DFT results

Compound; Symmetry; System; Method; Calculated direct band gap [eV]; experiment
GeSiCSn; I2_12_12_1; -; evGW@r²SCAN; 1.207; -
B8 baria; -; at 12 GPa; DD-PBE0; 4.095; BaO (NaCl type, Fm-3m) at ambient pressure: smallest direct gap 3.98 eV (single crystal, 2 K, direct gap at X point)
potassium chloroaurate (KAuCl4); C2/c; same cell size and shape as RbAuCl4; SCAN+rVV10; 2.341; -
MgSn2O3; C2/m; ε_biax = -1% in the (001) plane; DSH; 3.044; -